Simulation summary

At the PBE level, the aluminum scandium tantalum oxide AlScTa2O8 (P2) (uniaxially strained by +2% along [001]) shows a calculated smallest direct gap of 3.724 eV.
According to PBEsol, the titanium niobium oxide TiNbO4 (P-4m2) has a net moment of 0.15 μB/atom.
According to r2SCAN, the titanium vanadium manganese boride TiVMn2B2 (Fmm2) (+1.5% [010]/[100] shear strain) has a density of states within about 0.2 eV of the Fermi level of 0.609 states/eV per atom, a spin polarisation near the Fermi level of 0.20 % and a largest spin moment on one atom of 1.927 μB.
At the PBEsol level, Sn2GePb5 (P3m1) (uniaxially strained by -0.75% along [0001]) shows a mean transverse strain of 0.214 %.